Simulation summary

Formula & Space group & Case & Functional & Remark & Result \\
\hline
tetragonal SrTiO3 & I4/mcm & -3% biaxial strain in the (001) plane, other dimensions held & rigid-ion Morse (force field) & doubtful & ΔE vs. the undeformed cell 28.78 meV atom⁻¹; mean in-plane normal stress in the tension-positive convention -13.86 GPa \\
InSbSSe$_{2}$ & P3m1 & +0.5% uniaxial strain along [11-20] & PET-OMAD-S+D3(BJ) (machine-learned potential) & - & ΔE vs. the undeformed cell 0.142 meV atom⁻¹; applied uniaxial stress (σ > 0 for tension) 0.391 GPa \\